DFT results

| formula | symmetry | theory | remark | total magnetic moment per atom [μB per atom] |
|---|---|---|---|---|
| rhombohedral cesium chromium fluoride (CsCrF$_{6}$) | R3m | r2SCAN+U | the magnetic order is undecided | 0.1 |